Simulation summary

Within r²SCAN+rVV10, a-Si₁₀Sb₆₀S₃₀ (at.%) (remark: a learned potential made the glass) is found to have a density ρ of 4.734 g/cm^3, a Young modulus of 24.3 GPa, a mean coordination number of 2.88, an average nearest-neighbor bond length of 2.640 Å and an energy of formation ΔE_f of -0.144 eV per atom.

Within r²SCAN with HSE06's shift, amorphous Si51B39P10 oxide (remark: a learned potential made the glass) is found to have a calculated Tauc gap energy E_T of 8.03 eV and a n (λ = 633 nm) of 1.472.

Within r²SCAN+rVV10, a-P₅Se₅₅S₄₀ (at.%) (remark: a learned potential made the glass) is found to have a density ρ of 3.212 g/cm^3, a Young modulus of 9.64 GPa, a mean coordination number of 2.05, an average nearest-neighbor bond length of 2.228 Å and an energy of formation ΔE_f of 0.0821 eV per atom.

a-(Ta₂O₅)₀.₄₀₈(TiO₂)₀.₅₉₂ was studied in r²SCAN+rVV10 (remark: a learned potential made the glass), where its density ρ equals 6.353 g/cm^3, its Young modulus equals 96.7 GPa, its average cation coordination equals 5.62, its average nearest-neighbor bond length equals 1.942 Å and its energy of formation ΔE_f equals -3.12 eV per atom.

Within r2SCAN, a-(Ta₂O₅)₀.₃₃₃(PbO)₀.₄₆₇(TiO₂)₀.₂ (remark: a learned potential made the glass) is found to have a static k value of 21.8.

a-Ge₄₉Sb₁₅Se₃₆ (at.%) was studied in r²SCAN+rVV10 (remark: a learned potential made the glass), where its density ρ equals 5.093 g/cm^3, its Young modulus equals 38.0 GPa, its mean coordination number equals 3.17, its average nearest-neighbor bond length equals 2.529 Å and its energy of formation ΔE_f equals -0.0340 eV per atom.

a-H₃₈Si₂₈C₂₇N₇ (2.409 g/cc) was studied in r2SCAN (remark: a learned potential made the glass), where its static k value equals 7.55.

Within r2SCAN, a-(SiO₂)₀.₇₇₇(BaO)₀.₁₆(K₂O)₀.₀₆₄ (remark: a learned potential made the glass) is found to have a static k value of 6.27.

Within r2SCAN, a-Si₀.₅₇B₀.₄₃O₁.₂₉₈N₀.₃₂₅ (remark: a learned potential made the glass) is found to have a static k value of 4.32.

Within r²SCAN with HSE06's shift, a-(ZnO)₀.₆₄₅(GeO₂)₀.₂₈(Al₂O₃)₀.₀₇₅ (remark: a learned potential made the glass) is found to have a n (λ = 633 nm) of 1.871.

Within r²SCAN+rVV10, a-(SiO₂)₀.₆₆₇(K₂O)₀.₁₈₇(Na₂O)₀.₁₄₇ (remark: a learned potential made the glass) is found to have a density ρ of 2.368 g/cm^3, a Young modulus of 38.4 GPa, an average cation coordination of 4.86, an average nearest-neighbor bond length of 2.237 Å and an energy of formation ΔE_f of -2.70 eV per atom.

Within r2SCAN, a-(ZnO)₀.₅₅(GeO₂)₀.₃(SnO₂)₀.₁₅ (remark: a learned potential made the glass) is found to have a static k value of 11.6.